DFT results

Compound & Space group & Case & Functional & Remark & Result \\
\hline
Pt5Y2Si2 & P4/mmm, tetragonal & neutral V_Pt (next to 2 Si), 36-atom cell, chemical potentials of the pure elements & GGA-PBEsol & - & formation energy 1.86 eV \\
AlNaSe2 & C2/m, monoclinic & neutral V_Al, simulation box of 32 atoms & r2SCAN meta-GGA & - & net spin moment of the cell 1 μB; largest spin moment on one atom 0.192 μB \\
Rh5NbZr6 (001) & Immm, orthorhombic & 13.7 Å slab & HISS & - & theoretical band gap 0.00 eV \\
Ag2Ca3 (100) & P4/mbm, tetragonal & 12.0 Å slab & HSE06 hybrid DFT & doubtful: it includes the strain energy of another functional's geometry & surface energy 0.64 J/m2 \\